{"compound": "alpha-aluminum(III) oxide", "system": "substitutional F on the O site neighboring a vacancy on the O sublattice, charge +1, atom: Al with 4 O at 1.85 to 2.04 Å and 1 F at 1.99 Å, 1.7 Å from the defect", "method": "PBEsol ΔSCF on r2SCAN geometries", "remark": "such values missed their lab check, which had only other elements", "Al 2p XPS chemical shift relative to the defect-free host [eV]": 0.19}
{"compound": "AlN (aluminium nitride)", "system": "N self-interstitial, charge -1, atom: Al with 5 N at 1.86 to 2.00 Å, 2.0 Å from the defect", "method": "r2SCAN ΔSCF", "remark": "such values missed their lab check, which had only other elements", "Al 2p XPS chemical shift relative to the defect-free host [eV]": -0.65, "initial-state contribution to the Al 2p core-level shift relative to the perfect crystal [eV]": -0.63, "screening contribution to the Al 2p binding-energy shift with respect to the pristine crystal [eV]": -0.02}